| crystal | system | method | remark | isotropic ¹¹⁵In hyperfine coupling [MHz] | principal ¹¹⁵In hyperfine value (smallest in size) [MHz] | principal ¹¹⁵In hyperfine value (middle in size) [MHz] | principal ¹¹⁵In hyperfine value (largest in size) [MHz] |
|---|---|---|---|---|---|---|---|
| a-InGaZnO4 (low density, 5.24 g/cc) | In atom (neighbours O at 2.06, 2.06, 2.21, 2.23 and 2.23 Å; nearest metal Zn at 3.14 Å; 5.02 Å from the defect) at an O vacancy (charge +1; the missing O was bonded to 2 Ga and 1 Zn; nearest metals Ga at 1.6 Å, Ga at 1.8 Å, Zn at 2.0 Å, Zn at 3.1 Å and Ga at 3.7 Å) | LAK on r2SCAN geometries | not checked against measurements; a learned potential made the glass; the isotropic part lacks core polarization; this form is never the stable one in HSE06 | 36.0 | 33.2 | 33.6 | 41.1 |